DFT results

When triclinic (C6H10N2)Br2 (P-1) is calculated with r²SCAN+rVV10, the mean Bader charge (C) is 0.08 e, the mean Bader charge (H) is 0.33 e, the mean Bader charge (N) is -1.18 e and the mean Bader charge (Br) is -0.73 e.
When C7H7N3OS (P-1) is calculated with r²SCAN+rVV10, the mean Bader charge (C) is 0.41 e, the mean Bader charge (H) is 0.13 e, the mean Bader charge (O) is -1.24 e, the mean Bader charge (N) is -0.94 e and the mean Bader charge (S) is 0.25 e.
We ran DFT (r2SCAN) on tetragonal BaIr2P2 (I4/mmm) and found that its mean Bader charge (Ba) is 1.31 e, its mean Bader charge (Ir) is -0.37 e and its mean Bader charge (P) is -0.28 e.
We ran DFT (r2SCAN) on cubic IrScYZn (F-43m) and found that its mean Bader charge (Y) is 1.61 e, its mean Bader charge (Sc) is 1.56 e, its mean Bader charge (Ir) is -2.39 e and its mean Bader charge (Zn) is -0.78 e.